Within rev-vdW-DF2, EtOH adsorbed on bare W(110) (coverage 0.88 per nm², intact) (remark: the same calculation in r2SCAN+rVV10 missed its lab check) is found to have an adsorbate binding energy Eb (more negative = stronger binding) of -0.97 eV. Within DFT (PBEsol), β-Si₃N₄ (N(6h) site) is found to have a minimum principal value of the onsite force-constant tensor Φii of the nitrogen atom of 7.8 eV/Å², an on-site force constant of N along the intermediate principal axis of 33.8 eV/Å² and an on-site IFC of N (stiffest axis) of 39.6 eV/Å². c-C5(ads) → CCCCC(ads) on Ru(101̄5) (ring-C5: a ring of bare carbon atoms) was studied in RPBE//rev-vdW-DF2, where its activation barrier relative to the adsorbed reactant equals 0.19 eV. Tricarbonyl(trimethylenemethane)ruthenium adsorbed on a full inhibitor layer of butyltrihydroxysilane (bound by Si(nBu)(OH)3 + H* → SiC4H11O2* + H2O; 2.8 per nm²), less one molecule per cell, on OH-terminated amorphous SiO₂ (4.1 OH nm⁻²) (1.45 nm² periodic slab, gas held at 10 Pa) was studied in transition-state theory on optB88-vdW//r2SCAN+rVV10 (remark: not checked against measurements; one patch of a glass that a learned potential made; the slab has a lower form; with estimated vibrations), where its lg θeq for molecular adsorption at 250 °C, with no reactions considered equals -5.7. Within CCSD(T)//ωB97X-D3(BJ), the gas-phase dissociation CF3CH=CHF → CF3CHCH + F (parent molecule: (E)-1,3,3,3-tetrafluoropropene) (remark: not checked against measurements) is found to have a dissociation energy at 0 K of 5.29 eV. Within r2SCAN-D4//ωB97X-D3(BJ), the gas-phase dissociative electron attachment e⁻ + MoCpH(CO) → MoCpH⁻ + CO (remark: not checked against measurements) is found to have a thermochemical reaction threshold ΔE(0 K) of 1.08 eV. SiMe2Cl2 adsorbed on bare NiSi(010), in the setting Pnma, whose b is the shortest axis (non-dissociative adsorption, θ = 0.89 nm⁻²) was studied in r2SCAN+rVV10 (remark: the thin slab distorts; the surface is metastable, as it has a lower form; at best metastable, as a reacted form is lower in r2SCAN+rVV10), where its adsorption-induced deformation energy of the surface equals 0.09 eV, its deformation energy of the adsorbate equals 0.02 eV, its interaction energy of the deformed adsorbate and surface equals -0.81 eV and its adsorption energy contribution from nonlocal vdW correlation equals -0.40 eV. Within r2SCAN-D4//ωB97X-D3(BJ), e + HfO(OH) → OH + HfO+ + 2e (dissociative ionization, gas phase) (remark: not checked against measurements) is found to have a thermochemical reaction threshold ΔE(0 K) of 12.74 eV. LaOs₂B₂ (Fddd, no. 70) (r²SCAN geometry, a < b < c setting) was studied in DFT (PBEsol), where its Sharvin conductance per unit area through the (001) plane equals 0.338 ×10¹⁵ S/m², its Sharvin conductance per unit area through the (100) plane equals 0.207 ×10¹⁵ S/m², its Sharvin conductance per unit area through the (010) plane equals 0.333 ×10¹⁵ S/m², its Sharvin conductance per unit area through the (110) plane equals 0.258 ×10¹⁵ S/m², its Sharvin conductance per unit area through the (101) plane equals 0.274 ×10¹⁵ S/m² and its Sharvin conductance per unit area through the (011) plane equals 0.348 ×10¹⁵ S/m². A gain peak (mostly the scissor of NH2 bonded to Si) in the infrared difference spectrum (after less before, reacting groups only, field normal to the surface, 20 cm-1 line width) of the step NH3(g) → NH2* + H* (at two bonded surface atoms (bare Si and bare Si)) on H/Si(110) (H-capped everywhere but the reacting site) (computational cell 1.3 nm² in area) was studied in r2SCAN+rVV10 (remark: not checked against measurements; this method's intensities are noisy on Si and Ge, and weak ones by twofold or more; the product may have lower forms), where its gain in integrated IR intensity per cell, taken as that of one line of matching height equals 8.1 km/mol. the electron-induced loss of a singly charged chlorine cation from gas-phase NbF₂Cl₂ leaving neutral NbF₂Cl and 2 free electrons was studied in PBE0-D3(BJ)//ωB97X-D3(BJ) (remark: not checked against measurements), where its thermochemical reaction threshold ΔE(0 K) equals 17.06 eV. e + TeCl(NH₂) → NH₂ + TeCl+ + 2e (dissociative ionization, gas phase) was studied in PBE0-D3(BJ)//ωB97X-D3(BJ) (remark: not checked against measurements), where its thermochemical reaction threshold ΔE(0 K) equals 11.16 eV. Within PBEsol + dilute-defect thermodynamics, a rhodium vacancy defect (VRh) in Rh₂Si (Pnma, no. 62) (multiplicity 4, point symmetry .m., most stable such form found) (remark: the same calculation in r2SCAN missed its lab check on diffusion in compounds) is found to have an effective formation energy at 300 °C in the stoichiometric crystal of 1.57 eV, an apparent activation energy of defect formation at 300 °C for a 0.2 at.% Rh excess of 2.09 eV and an apparent activation energy of defect formation at 300 °C for a 0.2 at.% Si excess of 0.70 eV. a free-standing brookite TiO₂(001) slab with 6 cation layers (indexing cell: 9.2 × 5.4 × 5.1 Å, in-plane lattice: relaxed, reference area: as cut, surfaces: bare) was studied in r2SCAN+rVV10 (remark: not checked against measurements; the k-mesh can miss a band edge), where its ionisation energy I (mean of top and bottom faces) equals 7.55 eV, its electron affinity referenced to the mean vacuum level of the two surfaces equals 4.73 eV and its calculated bandgap (counting any surface states) equals 2.82 eV. Interstitial H in Si2N2O (Cmc21) (charge -1, C1 symmetry, local vibrational mode: the highest of 2, mainly a stretch of Si-H) was studied in RPBE at r2SCAN's lattice, where its ω_harm equals 2007 cm⁻¹. the reduction half-reaction [Ir(OH)₃(H₂O)₃]⁺ + H⁺ + e⁻ ⇌ [Ir(OH)₂(H₂O)₄]⁺ in aqueous solution was studied in ωB97M-V/SMD//B3LYP-D4 with 12 explicit outer waters (remark: the method's mean absolute error on like measurements is 0.19 V), where its E°_red (vs. SHE) equals 1.14 V.